Relaxed structures from a DFT study of the gas-phase reaction MoOCl4 + SiH3OSiOSiH3 → MoO(SiCl(OSiH3)2)Cl3; second reactant: a molecular model of a twofold Si, surface modeled: silica

They can include metastable forms and fragments. Learned potentials proposed many of the starting structures.

A free molecule (4 Cl, 6 H, 1 Mo, 3 O and 3 Si atoms, singlet), relaxed in ωB97X-D3(BJ):
17
pbc="F F F"
Mo -1.536 0.316 -1.881
Cl 0.41 1.242 -2.595
Cl -2.426 -1.426 -0.73
Cl -2 -0.603 -3.906
O -2.367 1.604 -1.304
Si -1.197 -1.706 2.339
H -0.549 -1.666 3.672
H -2.653 -1.472 2.483
H -0.946 -3.017 1.694
O -0.541 -0.494 1.433
Si 0.137 -0.13 0.023
Cl 1.153 -1.736 -0.74
O 1.136 1.089 0.331
Si 2.537 1.834 -0.118
H 2.217 3.147 -0.726
H 3.278 0.986 -1.082
H 3.347 2.034 1.107

The reactants' complex (4 Cl, 6 H, 1 Mo, 3 O and 3 Si atoms, singlet), relaxed in ωB97X-D3(BJ):
17
pbc="F F F"
Mo -2.742 0.774 0.428
Cl -1.979 2.427 1.808
Cl -2.829 -0.643 2.212
Cl -2.755 -1.07 -0.962
Cl -1.911 1.98 -1.362
O -4.323 1.199 0.296
Si 0.862 0.101 -2.557
H 1.06 1.538 -2.852
H -0.419 -0.386 -3.116
H 1.992 -0.69 -3.099
O 0.88 -0.116 -0.905
Si -0.016 0.003 0.44
O 0.945 -0.473 1.648
Si 2.483 -1.04 1.938
H 3.471 -0.092 1.371
H 2.634 -2.372 1.307
H 2.648 -1.141 3.405
